First-principles data

hybrid DFT (HSE06) gives a Li substitutional on Al (Li_Al) in gallium aluminum nitride GaAl7N8 [Cm, monoclinic] (alloy with ordered site occupancy, 2a crystallographic site with 4 adjacent nitrogen atoms, 1.90 Å away on average) (remark: a lower state may be missing) a PL band width W(300 K) for electron capture by the -1 state of 0.61 eV.

r2SCAN with semicore states predicts that an O atom (bonded to 2 In and 2 Ga at 1.87 to 2.33 Å) in amorphous In-Ga-O with In:Ga = 1:1 (quenched structure 7, no defects) (remark: such values missed their lab check; a learned potential made the glass) has a ¹⁷O quadrupolar coupling constant C_Q of 3.62 MHz.

HSE06 ΔSCF on r2SCAN geometries gives an In atom (with a share of the trapped electrons; neighbours O at 2.12, 2.18 and 2.23 Å; nearest metal In at 3.05 Å; 3.04 Å from the defect) at an O vacancy holding one H (charge -1; as H on metal; the missing O was bonded to 2 In and 2 Zn; nearest metals Zn at 1.8 Å, Zn at 1.9 Å, In at 2.4 Å, In at 3.1 Å and Zn at 3.5 Å) in a-InGaZnO (In:Ga:Zn = 2:1:3) (remark: not checked against measurements; a learned potential made the glass; the structure isn't a minimum in HSE06; it may ionize in a larger cell; metals trap two of the electrons, and in HSE06 such forms are almost never as stable as charge +1; without the cell's charged background, about 0.2 eV higher per unit of positive charge) an In 3d XPS binding energy shift vs. the mean over In atoms in the defect-free film of -0.47 eV.

BEEF-vdW on rev-vdW-DF2 geometries gives an ordered monolayer of the thiol C18H38S (R-SH → RS* + ½ H2, R = octadecyl) on bare CoSi2(111), ending in a Si-Co-Si trilayer (coverage 4.1 molecules nm⁻², 2 per surface cell) (remark: not checked against measurements) a reaction energy per molecule relative to the uncoated surface and gas-phase molecules (negative = favorable) of -2.27 eV and a WF of the uncoated surface of 5.37 eV.

RPBE on rescaled r2SCAN geometries gives a free-standing (0001) nanofilm (thickness 1.08 nm) of Os [P6_3/mmc, hexagonal] (5 layers of atoms, upper face decorated with ordered chlorine adatoms at an areal density of 7.7 nm⁻²) (remark: not checked against measurements; the adsorbed atoms are so close that they probably repel and overlap) an E_ads per Cl atom (vs. ½ Cl2, negative = exothermic, ZPE excluded) of -1.15 eV.

B3LYP-D4/C-PCM predicts that the second transition structure along the aqueous pathway for H3O⁺-assisted Si–N scission by HF in SiBN modeled as a SiF3-NHBH2 cluster (3 further explicit waters, etchant at 1 mol/L, its parts already together, associative path; at this point: H transfer) has a d(Si–N) for the bond to the leaving group of 1.826 angstrom and a magnitude of the imaginary wavenumber of 400 cm⁻¹.

r2SCAN on HSE06 geometries predicts that Au on Si's site next to Ga on Si's site in diamond cubic Si [Fd-3m] (charge +1, spin 1/2, about Cs symmetry, nucleus: Si with 4 Si at 2.33 to 2.36 Å, 6.14 Å from the atom with the most spin, mean of 2 alike) (remark: the isotropic part lacks core polarization) has an isotropic hyperfine constant a(²⁹Si) of -11.5 MHz and a ²⁹Si anisotropic HFCC A_aniso (A∥ = A_iso + 2A_aniso) of -3.89 MHz.

r2SCAN+rVV10 predicts that the band of the rock of CH3 bonded to Si (mixed with the rock of CH3 bonded to Mo and Si; the lower in wavenumber of 2 such; one mode per cell) at the reacting site after the step SiMe3(NMe2) → SiMe3* + NMe2* on pristine Mo(110) slab (lateral cell size 1.1 nm²) (remark: the product may have lower forms) has a band composition (share of the assigned motion) of 69 %.

DFT-PBEsol predicts that interstitial boron at the coincidence interface joining Si-terminated CoSi2(111) and Ta-terminated WC-type TaN(0001) (area per solute 0.86 nm², supercell with 7:12 surface cells, rotation angle 10.9°, in-plane strains in TaN of -2.2% and -2.2%) (remark: not checked against measurements; an idealized interface, with no sites tried inside the TaN; it's nearly two separate defects in one place) has a segregation energy from its most stable form, which pushes one Co off its site into an interstice, in bulk CoSi2 (negative if bound) (most stable site) of -1.01 eV.

r2SCAN+rVV10 predicts that Cr/Rh(100) (single adatom) (remark: the program warned about an electronic state; functionals disagree on its spin) has a nearest-neighbor Rh distance at the saddle point of the minimum-barrier hop of 2.41 angstrom, a height h at the TS of the most favorable hop, above the top atom of the clean surface of 1.96 angstrom, a net Bader charge at the saddle point of the lowest-energy hopping path of 0.68 e and a magnitude of the adatom's Hirshfeld spin moment at the transition state of the lowest-barrier hop of 4.16 Bohr magnetons.

HSE06+rVV10 on r2SCAN+rVV10 geometries predicts that one Sr atom on free-standing monolayer h-BN with a four-atom hole (one N and its three neighbours) whose 6 rim atoms each carry one H (remark: not checked against measurements) has a barrier to cross the sheet from its landing position of 1.73 eV.

HSE06+D3(BJ) predicts that an S vacancy with added H near the interface of h-BN on monolayer MoS2 (1.5 Å into the monolayer MoS2 from interface 1) (remark: one site in one model; includes a wider rearrangement of the stack; a broken-symmetry spin state; not checked against measurements) has a binding energy of H relative to a free H atom (positive if bound), charge state -1 before and after binding of 2.89 eV and a H binding energy vs. the free atom, positive when bound, E_F at the 1L-MoS2 CBM of 2.89 eV.

hybrid DFT (HSE06) gives diffusion of Te-site P via Te vacancies in zincblende CdTe (path: the lowest for long-range travel, charge +1) (remark: not checked against measurements) a minimum eigenvalue of ΔP_ij = P_ij(saddle) − ⟨P_ij(ground state)⟩, averaged over orientations, P being the elastic dipole tensor (positive for expansion) of -10.5 eV, a middle principal value of the elastic dipole difference between the transition state and the orientational average of the ground state, positive for expansion of -9.0 eV and a largest eigenvalue of ΔP_ij = P_ij(saddle) − ⟨P_ij(ground state)⟩ averaged over orientations (positive for lattice expansion) of -0.8 eV.

r2SCAN with half a core hole predicts that an O atom (neighbours Ga at 1.86 Å (which has 4 O), Ga at 1.91 Å (3 O), Zn at 1.99 Å (4 O); 2.02 Å from the defect) at an O vacancy (charge 0; the missing O was bonded to 1 Ga and 3 Zn; nearest metals Ga at 1.4 Å, Zn at 2.0 Å, Zn at 2.4 Å, Zn at 2.5 Å and Ga at 3.4 Å) in amorphous Ga-Zn-O with Ga:Zn = 1:2 (convolved with a 1 eV broadening function, energies calibrated on the observed peak of ZnO) (remark: such values missed their lab check; a learned potential made the glass; includes a lasting rearrangement of the glass) has an O K-edge absorption onset at a cross section of 0.25 Mb of 532.46 eV, an absorption-weighted mean photon energy ⟨E⟩ at the O K edge from 528 to 548 eV of 538.75 eV, an energy position of peak 1 of 4 in the O K-edge X-ray absorption near-edge structure of 534.7 eV, a position of the 2nd of 4 oxygen K-edge absorption peaks of 536.8 eV, an E_peak (O K-edge absorption, peak 3 of 4) of 538.7 eV and an O K-edge XAS peak position (4th of 4 peaks) of 545.2 eV.

r2SCAN+rVV10 on r2SCAN geometries gives interstitial Co in amorphous GeSe (average of the lowest-energy sites of the cells) (remark: not checked against measurements; a learned potential made the glass; charge or spin leaves the guest in some cells) an E(2+/+) - E_VBM of 0.17 eV.

HISS gives an interstitial N atom (N_i) in hafnium zirconium oxide HfZrO4 [Pc, monoclinic] (total magnetic moment 0 μB for q = -1 and 1 μB for q = -2) (remark: one charge is never the lowest (negative U); the host also self-traps holes; such values missed their lab check) a free-to-bound emission linewidth at 0 K (hole capture in charge state -2) of 0.75 eV.

PBEsol on r2SCAN+rVV10 geometries gives a (0001) slab in vacuum with 10 cation layers cleaved from bulk wurtzite GaN (space group P6_3mc) (2×2 lateral cell, N³⁻-rich positive face and N³⁻-deficient negative face, 1 ions each per 35 Å² cell) (remark: not checked against measurements; unsure, as the film's gap is nearly or fully closed in r2SCAN+rVV10) a γ_surf (mean of both faces) of 2.65 J/m^2, an energy above the bulk wurtzite phase (P63mc) of 290.9 meV per cation, a formation energy per surface charge pair, referenced to the bare film (negative values are favorable) of -2.137 eV and a vacuum-level shift on going from the negatively to the positively polarised face of -1.19 eV.

DFT (r2SCAN) gives the polar Pca2₁ phase of Hf0.5Zr0.5O2 with 12.5 cat.% Al and 6.25 cat.% Mo (zero pressure, one Hf13Zr13Al4Mo2O64 SQS) an average clamped static dielectric constant of 28.8, a static k value along the long a-axis at fixed strain of 20.1, a static relative permittivity ε_r along the b axis at constant strain of 32.2 and a static relative permittivity ε_r along the polar c-axis at constant strain of 34.1.

r2SCAN with semicore states predicts that an O atom (bonded to 2 In and 2 Ga at 1.88 to 2.35 Å) in a-InGaZnO4 cooled at a rate of 3 × 10¹² K/s (quenched structure 6, no defects) (remark: such values missed their lab check; a learned potential made the glass) has a ¹⁷O quadrupolar coupling constant C_Q of 2.59 MHz.

r2SCAN-D4/SMD//B3LYP-D4 predicts that the aqueous cleavage of the Si-N bond of SiF3-N(SiH3)2 (a cluster model of silicon nitride) by water (4 further explicit waters, in pure water, associative path) (remark: this method missed its lab check; ωB97M-V's Si-N barriers are far below those from measured etch rates) has a maximum Gibbs energy rise from the reactants or any minimum to a later transition state at 25 °C of 30.7 kJ/mol and a per-bond log10 TST rate (rate in s⁻¹) in water alone at T = 25 °C of 7.4.

r2SCAN on HSE06 geometries predicts that a Nb substitutional on Hf paired with a Zr substitutional on Hf (Nb_Hf–Zr_Hf) in monoclinic HfO2 [P2_1/c, monoclinic] (charge 0, spin 1/2, about C1 symmetry, nucleus: O with 1 Nb at 2.04 Å, 1 Zr at 2.04 Å and 1 Hf at 2.14 Å, 2.04 Å from the atom with the most spin) (remark: the sign means little, as η is near 1) has a quadrupolar coupling constant χ of oxygen-17 of -1.25 MHz.

detailed balance with unit sticking on optB88-vdW//rev-vdW-DF2 predicts that Al(N(CH3)2)F2 adsorbed on Al-terminated NiAl(100) (remark: the same calculation in rev-vdW-DF2 missed its lab check on binding energies) has a log10 k_des(200 °C) in s⁻¹ of -14.8, a log10 k_des(300 °C) in s⁻¹ of -9.1 and a log10 k_des(400 °C) in s⁻¹ of -5.1.

HSE06-D3//r2SCAN+rVV10 predicts that SF6 adsorption on Si0.5Ge0.5(100), each dimer OH-terminated at Si and H-terminated at Ge, in an alternating (zigzag) arrangement along the row (coverage 0.82 per nm², reacted: split into SF4 (unbound) and 2 × F (on Si), 2 S-F bonds opened) (remark: not checked against measurements; one random arrangement of the alloy; other products may be lower) has a reactive adsorption energy from the gas (negative if exothermic) of -3.07 eV.

DFT (r2SCAN) gives an In atom (bonded to 5 O; to 6 O without the defect; 3.88 Å from the defect) at interstitial H (charge +1; as a hydroxyl; nearest metals Zn at 2.5 Å, Zn at 2.5 Å, Zn at 2.7 Å, Zn at 2.7 Å and In at 2.8 Å) in amorphous In-Zn oxide (In:Zn = 1:2) (remark: not checked against measurements; a learned potential made the glass; without the cell's charged background, about 0.2 eV higher per unit of positive charge; with the core hole its sign may differ) an In 1s XPS binding energy shift (initial-state approximation) referenced to the mean of all In sites in the defect-free film of -0.13 eV and an initial-state contribution to the In 1s binding energy shift, referenced to the same atom with no defect present of 0.00 eV.

r2SCAN on HSE06 geometries predicts that a S substitutional on O paired with a vacancy on the O sublattice (S_O–V_O) in quartz (SiO2) [P3_221, trigonal] (charge -1, spin 1/2, about C1 symmetry, nucleus: O with 2 Si at 1.60 to 1.62 Å, 3.17 Å from the atom with the most spin) (remark: a lower, rearranged state exists) has a quadrupolar coupling constant χ of oxygen-17 of -5.34 MHz and a N↑ − N↓ in the atom's Voronoi cell of 0.032 electrons.

optB88-vdW on rev-vdW-DF2 geometries predicts that an ordered monolayer of the carboxylic acid C12H25NO2 (R-COOH → RCOO* + H*, R = 11-aminoundecyl, H* on a surface anion) on bare anatase TiO2(101) (3.45 molecules per nm², 2 per cell) (remark: this kind of calculation missed its lab check; such changes were mostly too negative) has a ΔΦ (vacuum level shift, no band bending) of -1.07 eV.

optB88-vdW//rev-vdW-DF2 predicts that Ru(CH2CHCHCH2)(PhEt) adsorbed on Ru(0001) precovered with 7.5 CO per nm² (1.59 nm² cell, PhEt: ethylbenzene) (remark: the same calculation in rev-vdW-DF2 missed its lab check on clean surfaces; an adsorbate's ring lies on the surface, and has nearly left its metal; an adsorbed state may be short-lived; a bond is so stretched that an adsorbate may be little more than its pieces) has an adsorption energy relative to that on the clean surface (positive = destabilized) of 1.51 eV.

rev-vdW-DF2//r2SCAN+rVV10 predicts that the reaction AsCl3(g) → AsCl2* + Cl* (dissociative adsorption; the two halves go to the two atoms of one dimer) at whichever two nearby dimer atoms give the lowest path (bare Ge and bare Ge) on clean Ge(001)-2x1 (2.56 nm² slab cell) (remark: not checked against measurements) has an E_ads of the unreacted molecule (negative = bound) of -0.56 eV and a reaction energy from separated reactants to product of -2.15 eV.

r2SCAN with a full core hole predicts that an O atom (neighbours Ga at 1.84 Å (which has 4 O), Ga at 1.89 Å (4 O), Ga at 1.95 Å (5 O); 2.71 Å from the defect) at an O vacancy (charge 0; the missing O was bonded to 3 Ga; nearest metals Ga at 1.5 Å, Ga at 1.8 Å, Ga at 2.4 Å, Ga at 2.9 Å and In at 3.6 Å) in amorphous In-Ga-O with In:Ga = 1:5 (convolved with a 1 eV broadening function, energies calibrated on the observed peak of ZnO) (remark: such values missed their lab check; a learned potential made the glass) has an O K-edge absorption onset at a cross section of 0.25 Mb of 533.06 eV, an absorption-weighted mean photon energy ⟨E⟩ at the O K edge from 528 to 548 eV of 538.79 eV and an energy of the absorption maximum in the single-peaked O K-edge spectrum of 534.6 eV.

harmonic transition-state theory on r2SCAN+rVV10//rev-vdW-DF2 predicts that *Si3H8 decomposition to *SiH3SiH2 + *SiH3 over the Si-terminated (10-12) facet of NbSi2 already covered by 16.9 Nb adatoms per nm² (simulation cell of 1.53 nm² in the surface plane) (remark: the same calculation in rev-vdW-DF2 missed its lab check on clean surfaces' barriers; the surface itself rearranges; the layer rearranges into a lower form than its reference; an adsorbed state may be short-lived; the layer is metastable; only an estimate, as no saddle converged; may be too fast, as any rise to the separated fragments isn't counted; a reactant or product has no intact minimum) has a log10 of the reverse rate constant in s⁻¹ at 300 °C, per site at unit coverages of -12.1.

r2SCAN+rVV10 predicts that the reaction N-SiMe(NMe2)2* + NH3 → N-SiMe(NH2)(NMe2)* + HNMe2 (co-reactant's ligand exchange; following N-H* + SiMe(NMe2)3 → N-SiMe(NMe2)2* + HNMe2; the grafted Si is bonded to one NH of the surface) on β-Si3N4(0001) functionalized with 6.0 NH2 and 6.0 NH per square nanometer (periodic cell with a 1.50 nm² cross section) (remark: charges from the smooth valence density) has a Bader charge on the reacting Si atom in the transition state of 3.01 e and a Bader charge on the reacting H atom in the transition state of 0.50 e.

DD-RSH-CAM gives a Sn substitutional on Mg (Sn_Mg) in magnesium zinc selenide MgZn3Se4 [P-43m, cubic] (ordered phase of the alloy) a zero-phonon line energy E_ZPL for capture of a hole by the defect with charge +1 of 1.88 eV, a reorganisation energy λ for hole capture by a centre of charge +1 of 0.61 eV, a mean phonon energy E_ph for capture of a hole by the +1 charge state of 22 meV, a Huang–Rhys factor (lower bound) for hole capture in the +1 charge state of 27.2, a classical barrier height E_b for nonradiative h⁺ capture at q = +1 of 0.66 eV and a PL band maximum ħω_max for radiative capture of a VBM hole in charge state +1 of 1.27 eV.